At the DD-PBE0 on HSE06 geometries level, a complex of interstitial O and Zr incorporated on the Hf sublattice in HfO$_{2}$ [#29] (charge -1, spin 1/2, about C1 symmetry, nucleus: O with 1 O at 2.00 Å, 2 Hf at 2.06 to 2.07 Å and 1 Zr at 2.32 Å, part of the defect, 2.0 Å from the atom with the most spin) (remark: this charge is never the stable one; the electron may be partly the host's own) shows an isotropic hyperfine interaction with the oxygen-17 nucleus of -85.1 MHz, an anisotropic ¹⁷O hyperfine coupling constant b (A∥ = a + 2b) of -60.5 MHz, an oxygen-17 quadrupole coupling constant (QCC) of -6.34 MHz and a N↑ − N↓ in the atom's Voronoi cell of 0.368 electrons.

According to PBEsol on HSE06 geometries, Ti on Zr's site in monoclinic ZrO2 [P21/c] (charge -1, spin 1/2, about C1 symmetry, nucleus: O with 2 Zr at 2.04 to 2.06 Å and 1 Ti at 2.06 Å, 2.06 Å from the atom with the most spin) has an isotropic hyperfine interaction with the oxygen-17 nucleus of 2.42 MHz, an anisotropic ¹⁷O hyperfine coupling constant b (A∥ = a + 2b) of -1.02 MHz, an oxygen-17 quadrupole coupling constant (QCC) of -0.69 MHz and a N↑ − N↓ in the atom's Voronoi cell of 0.000 electrons.